Simulation summary

r²SCAN predicts that Ru substituting for Al at the coincidence interface of Al-terminated θ-CuAl2(001) with Ti(0001) (substituting on the most open Al site, one solute atom per 1.08 nm², matched at 3:15 surface cells, rotated by 15°, Ti strained by 0.1% and -3.6%) (remark: not checked against measurements; an idealized interface, with no sites tried inside the Ti; the partner has distorted; the host has moments that may be an artifact; the interface was relaxed in a higher electronic state) has a solute binding energy relative to a substitutional site in bulk CuAl2, negative if bound of -0.58 eV.
RPBE gives germanium substituted for copper at the (112)[1-10] symmetrical tilt grain boundary in theta-CuAl2 (one solute atom per 0.83 nm²) (remark: not checked against measurements) an energy change on moving the solute from a substitutional site in bulk CuAl2 to the most stable segregation site of -0.02 eV.